Computed values

Within DFT (PBE), monoclinic Ta3TiGe2Si6 (C2) is found to have an energy of mixing from Ti2GeSi3 and Ta2GeSi3 in the C2 structure of -6.288 meV/atom.